DFT results

formula & space group & method & result \\
\hline
OsGa3 & P42/mnm & r2SCAN & unit-cell parameter a 6.483 Å; lattice parameter c 6.788 Å; mass per unit volume 9.298 g cm⁻³; mean nearest-neighbour distance 2.454 Å \\
monoclinic NaLi₃Sr₂S₄ & Cm & PBEsol & polycrystalline shear wave velocity 3.154 km s⁻¹; Debye characteristic temperature from elastic data 377.2 K \\